compound & space group & functional & remark & ΔE$_{mix}$ vs. F-43m HgS and F-43m PbS [meV/atom] \\
\hline
HgPbS$_2$ & P-4m2, #115 & N12-SX & doubtful: the cell and its end members may not have kept one structure & 31.79 \\
HgPb$_3$S$_4$ & P-43m, #215 & GGA-PBEsol & doubtful: the cell and its end members may not have kept one structure & 29.40 \\